DFT results

formula & symmetry & case & theory & remark & ΔE$_f$ [eV] \\
\hline
HfAuAl intermetallic & F-43m & neutral aluminum antisite on the gold site, 48 atoms per supercell, pure elements as reference & PET-OMat-S (machine-learned potential) & - & 2.03 \\
Sr3Ag8Sn & Cm & neutral Ag vacancy (site 1 of 4), 36-atom cell, from the pure elements & r2SCAN+SOC & doubtful: it includes the strain energy of another functional's geometry & 0.12 \\